Computed values

Within MACE-MPA-0 (machine-learned potential), Ti6CrAl5 (P2/m) is found to have a lowest zone-center optical phonon frequency (negative if imaginary) of 106.8 cm-1.
Within MACE-MPA-0 (machine-learned potential), tetragonal Pd9Ni2Se (P4/mmm) is found to have a lowest zone-center optical phonon frequency (negative if imaginary) of -55.19 cm-1.
Within PBEsol, TaW5Ti (Fmm2) is found to have a lowest zone-center optical phonon frequency (negative if imaginary) of 50.70 cm-1.
Na2K2ZnBi2 (R-3m) was studied in PET-OMat-S (machine-learned potential), where its lowest zone-center optical phonon frequency (negative if imaginary) equals 11.41 cm-1.
tetragonal Sn2HfO4 (P42/mbc) was studied in B3LYP, where its lowest zone-center optical phonon frequency (negative if imaginary) equals 56.58 cm-1.
Within r2SCAN, CoMn2TiO6 (R3) is found to have a lowest zone-center optical phonon frequency (negative if imaginary) of 165.4 cm-1.
C16H6S6 (C2/c) was studied in rVV10, where its lowest zone-center optical phonon frequency (negative if imaginary) equals 35.68 cm-1.
ZnGeN2 (R3m) was studied in PBEsol, where its lowest zone-center optical phonon frequency (negative if imaginary) equals 119.7 cm-1.
Within EAM (force field), WNi7 (P-6m2) is found to have a lowest zone-center optical phonon frequency (negative if imaginary) of 68.17 cm-1.
trigonal CoPd2Cu3Sn6 (P3m1) was studied in MACE-MPA-0 (machine-learned potential), where its lowest zone-center optical phonon frequency (negative if imaginary) equals 42.20 cm-1.
trigonal Ga4Al2As3P3 (P3m1) was studied in PBEsol, where its lowest zone-center optical phonon frequency (negative if imaginary) equals 41.57 cm-1.
orthorhombic ordered MgSb0.5P1.5 (Cmc21) was studied in PBEsol, where its lowest zone-center optical phonon frequency (negative if imaginary) equals 53.18 cm-1.
Within PET-OMat-S (machine-learned potential), orthorhombic HfTa2Ir3Zn6 (Cmm2) is found to have a lowest zone-center optical phonon frequency (negative if imaginary) of 34.46 cm-1.
monoclinic C14H18Cu2Cl4N2 (C2/m) was studied in SevenNet-l3i5+D3(BJ) (machine-learned potential) (remark: doubtful: it relaxed to a cell whose proportions differ from the given one's by over 8%), where its lowest zone-center optical phonon frequency (negative if imaginary) equals -309.8 cm-1.
Within SevenNet-0+D3(BJ) (machine-learned potential), monoclinic CdAl4Se7 (C2/c) is found to have a lowest zone-center optical phonon frequency (negative if imaginary) of -35.29 cm-1.
Within SevenNet-l3i5 (machine-learned potential), hexagonal BaHSeBr (P63mc) is found to have a lowest zone-center optical phonon frequency (negative if imaginary) of 23.97 cm-1.
Within rVV10, monoclinic ordered Tl2S0.5Se0.5 (C2/m) is found to have a lowest zone-center optical phonon frequency (negative if imaginary) of 15.82 cm-1.
Within EAM (force field), tetragonal Pt5Al (P4/mmm) is found to have a lowest zone-center optical phonon frequency (negative if imaginary) of 45.80 cm-1.
tetragonal Y2W (I4/mmm) (P = 8 GPa) was studied in SevenNet-0 (machine-learned potential), where its lowest zone-center optical phonon frequency (negative if imaginary) equals 103.2 cm-1.
orthorhombic ZrTaMo6 (Amm2) was studied in MACE-MPA-0 (machine-learned potential), where its lowest zone-center optical phonon frequency (negative if imaginary) equals 130.5 cm-1.
Within LDA+SOC, tetragonal ordered Cs0.5K0.5CaAs (P4mm) is found to have a lowest zone-center optical phonon frequency (negative if imaginary) of 47.11 cm-1.
cubic NbCoNiAl (F-43m) was studied in PBEsol, where its lowest zone-center optical phonon frequency (negative if imaginary) equals 107.3 cm-1.
tetragonal UCoGa5 (P4/mmm) (ε_[001] = +3%, uniaxial) was studied in PET-OMat-S (machine-learned potential), where its lowest zone-center optical phonon frequency (negative if imaginary) equals 99.51 cm-1.
orthorhombic MnPdCo3Ni3 (Amm2) was studied in PET-OMat-S (machine-learned potential), where its lowest zone-center optical phonon frequency (negative if imaginary) equals 112.7 cm-1.
orthorhombic Ti3NbMn4 (Fmmm) was studied in SevenNet-0 (machine-learned potential), where its lowest zone-center optical phonon frequency (negative if imaginary) equals 94.98 cm-1.
BaCuCrF6 (C2) was studied in SevenNet-0 (machine-learned potential), where its lowest zone-center optical phonon frequency (negative if imaginary) equals -49.18 cm-1.
trigonal GeC (P3m1) (P = 10 GPa) was studied in r2SCAN, where its lowest zone-center optical phonon frequency (negative if imaginary) equals 105.3 cm-1.
rhombohedral MgScS2 (R-3m) was studied in HSE06, where its lowest zone-center optical phonon frequency (negative if imaginary) equals 204.0 cm-1.
Within PBEsol, orthorhombic FeMnPtAu5 (Pmm2) is found to have a lowest zone-center optical phonon frequency (negative if imaginary) of 48.61 cm-1.
orthorhombic SrLi2SiTe4 (I222) was studied in PBEsol, where its lowest zone-center optical phonon frequency (negative if imaginary) equals 46.92 cm-1.
Ga2BN3 (Imm2) (at 7.5 GPa) was studied in r2SCAN, where its lowest zone-center optical phonon frequency (negative if imaginary) equals 180.6 cm-1.
Within PBEsol, MgZn4O5 (Immm) is found to have a lowest zone-center optical phonon frequency (negative if imaginary) of 118.7 cm-1.